r2SCAN+U predicts that Sr3Mn2O6 (I4/mmm, No. 139) has a total magnetic moment per atom of 0.00 μB per atom.

r2SCAN+rVV10 predicts that C28H24CoN4O10 (P-1, No. 2) has a total magnetic moment per atom of 0.00 μB per atom.

DFT (r2SCAN) predicts that Mn2VGe (Fm-3m, No. 225) has a total magnetic moment per atom of 1.23 μB per atom.

DFT (r2SCAN) predicts that La4Zn3Ge (P4/mmm, No. 123) has a total magnetic moment per atom of 0.00 μB per atom.